Relaxed structures from a DFT study of the reaction N2O* → NO* + N* on Mo(110) precovered with 2.3 acac per nm²

They can include metastable forms and reference structures, such as a clean host or a free molecule. Learned potentials proposed many of the starting structures, and made any amorphous part.

A slab (C20H28Mo100O8), relaxed in rev-vdW-DF2 with the first 50 atoms held:
156
Lattice="13.6343 0 0 -4.5448 12.8545 0 0 0 25" pbc="T T F"
Mo 0 0 6
Mo 2.727 0 6
Mo 5.454 0 6
Mo 8.181 0 6
Mo 10.907 0 6
Mo -0.909 2.571 6
Mo 1.818 2.571 6
Mo 4.545 2.571 6
Mo 7.272 2.571 6
Mo 9.998 2.571 6
Mo -1.818 5.142 6
Mo 0.909 5.142 6
Mo 3.636 5.142 6
Mo 6.363 5.142 6
Mo 9.089 5.142 6
Mo -2.727 7.713 6
Mo 0 7.713 6
Mo 2.727 7.713 6
Mo 5.454 7.713 6
Mo 8.181 7.713 6
Mo -3.636 10.284 6
Mo -0.909 10.284 6
Mo 1.818 10.284 6
Mo 4.545 10.284 6
Mo 7.272 10.284 6
Mo 0.909 1.286 8.226
Mo 3.636 1.286 8.226
Mo 6.363 1.286 8.226
Mo 9.089 1.286 8.226
Mo 11.816 1.286 8.226
Mo 0 3.856 8.226
Mo 2.727 3.856 8.226
Mo 5.454 3.856 8.226
Mo 8.181 3.856 8.226
Mo 10.907 3.856 8.226
Mo -0.909 6.427 8.226
Mo 1.818 6.427 8.226
Mo 4.545 6.427 8.226
Mo 7.272 6.427 8.226
Mo 9.999 6.427 8.226
Mo -1.818 8.998 8.226
Mo 0.909 8.998 8.226
Mo 3.636 8.998 8.226
Mo 6.363 8.998 8.226
Mo 9.089 8.998 8.226
Mo -2.727 11.569 8.226
Mo 0 11.569 8.226
Mo 2.727 11.569 8.226
Mo 5.454 11.569 8.226
Mo 8.181 11.569 8.226
Mo 1.816 2.581 10.446
Mo 3.633 5.139 10.443
Mo 0.93 5.161 10.407
Mo 6.377 5.16 10.409
Mo 9.107 5.15 10.443
Mo 0.008 7.701 10.415
Mo 5.441 7.719 10.438
Mo 8.197 7.71 10.435
Mo 4.556 10.302 10.391
Mo 7.254 10.272 10.409
Mo 9.978 10.284 10.438
Mo 0.905 12.841 10.438
Mo 0.006 0.003 10.478
Mo 8.2 0.002 10.458
Mo 10.929 0 10.481
Mo 4.56 2.548 10.488
Mo 7.27 2.564 10.497
Mo 9.996 2.551 10.505
Mo 12.717 2.588 10.497
Mo 11.815 5.119 10.493
Mo -2.713 7.707 10.451
Mo 2.714 7.733 10.496
Mo -0.922 10.292 10.462
Mo 1.82 10.275 10.488
Mo -1.822 12.85 10.451
Mo -1.899 8.991 12.548
Mo 6.38 8.982 12.534
Mo 9.036 1.189 12.632
Mo 0.957 1.299 12.608
Mo 3.685 1.337 12.602
Mo 2.69 3.932 12.585
Mo -0.933 6.386 12.6
Mo 4.588 6.416 12.589
Mo 7.279 6.42 12.554
Mo 9.922 6.398 12.647
Mo 9.101 8.937 12.573
Mo -0.043 11.504 12.637
Mo 2.696 11.478 12.632
Mo 5.542 11.589 12.619
Mo 6.397 1.205 12.677
Mo 0.136 3.91 12.678
Mo 8.112 3.861 12.674
Mo 10.837 3.867 12.713
Mo 5.409 3.981 12.674
Mo 1.891 6.471 12.654
Mo 0.766 8.921 12.661
Mo 3.745 9.039 12.666
Mo 8.228 11.525 12.663
Mo -2.681 11.59 12.697
Mo 11.927 1.367 12.765
O 10.432 0.243 14.129
O 5.054 1.722 14.236
O 7.769 1.526 14.284
O 11.8 2.932 14.342
O 10.581 5.361 14.327
O 1.683 7.885 14.276
O 0.421 10.328 14.3
O -3.12 12.839 14.34
C 6.813 12.066 14.545
C 8.153 12.691 14.504
C -1.817 5.972 14.629
C 2.866 8.563 14.638
C 2.826 10.043 14.639
C 1.646 10.932 14.631
C -4.197 11.974 14.625
C 7.86 2.871 14.703
C 5.227 3.051 14.679
C -0.645 3.605 14.718
C -0.669 5.072 14.696
C 6.582 3.571 14.784
H 12.718 0.882 14.872
H 0.179 5.505 15.237
H 3.183 3.26 15.344
H 3.622 10.452 15.268
H 6.631 4.502 15.357
H -2.708 7.759 15.442
H 3.767 6.82 15.525
H 0.5 1.978 15.649
H 9.784 2.582 15.641
H -2.876 10.62 15.648
H 0.682 12.58 15.643
C 4.206 3.451 15.715
C -1.923 7.032 15.703
H 5.286 11.038 15.68
H -0.97 7.572 15.806
C 3.595 7.881 15.771
H 9.039 10.215 15.831
C -3.882 11.048 15.777
C 6.341 11.323 15.773
C 1.523 11.889 15.795
C 0.089 2.972 15.879
C 8.821 3.065 15.852
H 6.924 10.403 15.915
H 2.437 12.492 15.903
H 9.012 4.135 16.017
H 4.291 4.518 15.962
H 4.572 8.35 15.954
H 0.934 3.609 16.176
H 4.35 2.858 16.638
H -0.594 2.883 16.745
H -2.18 6.574 16.676
H 2.994 7.931 16.7
H 1.355 11.32 16.729
H -3.904 11.601 16.735
H 6.45 11.957 16.672
H 8.395 2.631 16.776
